According to PBEsol, Cd2SeTe (R-3m) (+1.2% uniaxial strain along [0001]) has a density of electronic states g(E) within roughly 0.2 eV on either side of the Fermi level of 0.318 states/eV per atom, an average Fermi velocity of 4.962 10⁵ m/s, a ΔE vs. the undeformed cell of 0.595 meV/atom and a uniaxial stress (tension positive) of 0.692 GPa. At the revPBE level, Pt3In3Sn2 (Pmm2) shows a density of electronic states g(E) within roughly 0.2 eV on either side of the Fermi level of 0.343 states/eV per atom. At the GFN1-xTB (tight binding) level, CSi3 (R3m) shows a density of electronic states g(E) within roughly 0.2 eV on either side of the Fermi level of 0.104 states/eV per atom. At the LDA level, Mn2Pt3Ni3 (P4mm) (+3% uniaxial strain along [100]) shows a density of electronic states g(E) within roughly 0.2 eV on either side of the Fermi level of 1.141 states/eV per atom, a spin polarization near the Fermi level of 23.37 % and a highest spin moment of any atom of 3.332 μ_B. According to PBEsol, TiVC2 (Pmmm) has a density of electronic states g(E) within roughly 0.2 eV on either side of the Fermi level of 0.544 states/eV per atom and an average Fermi velocity of 4.207 10⁵ m/s. At the PBE level, VCrN2 (Pmm2) shows a density of electronic states g(E) within roughly 0.2 eV on either side of the Fermi level of 0.521 states/eV per atom and an average Fermi velocity of 2.417 10⁵ m/s. According to r2SCAN, LiLaBi2 (P4/nmm) (remark: doubtful) has a density of electronic states g(E) within roughly 0.2 eV on either side of the Fermi level of 0.202 states/eV per atom. At the PBE level, Nb3N2 (R-3m) (+2% biaxial strain in the (0001) plane) shows a density of electronic states g(E) within roughly 0.2 eV on either side of the Fermi level of 0.497 states/eV per atom, a ΔE vs. the undeformed cell of 12.51 meV/atom and a mean in-plane stress σ∥ (positive = tensile) of 7.929 GPa.